a-InGaZnO4 (cooling rate 3 K/ps), nearest metal to an H on metal at interstitial H (charge -1) by HSE06 ΔSCF on r²SCAN geometries (remark: not checked against measurements; a learned potential made the glass; without the cell's charged background, about 0.2 eV higher per unit of positive charge; some sites include a lasting rearrangement of the glass; most sites probably have a lower form) => Zn 2p core-level shift (CLS) from the mean Zn 2p binding energy of the defect-free film, averaged over the 6 sites with 4 O and 1 H nearest neighbours -0.06 eV
indium zinc oxide (amorphous, 1 In per 3 Zn), Zn atom (neighbours O at 1.99, 2.01 and 2.06 Å; H at 1.56 Å; nearest metal Zn at 2.88 Å; 1.56 Å from the defect) at interstitial H (charge -1; as H on metal; nearest metals Zn at 1.6 Å, Zn at 2.4 Å, Zn at 2.4 Å, Zn at 2.7 Å and Zn at 3.2 Å) by HSE06 ΔSCF on r²SCAN geometries (remark: not checked against measurements; a learned potential made the glass; usually not the lowest form at this charge; includes a lasting rearrangement of the glass; without the cell's charged background, about 0.2 eV higher per unit of positive charge) => Zn 2p chemical shift in binding energy, referenced to the average of all Zn sites in the defect-free film 0.24 eV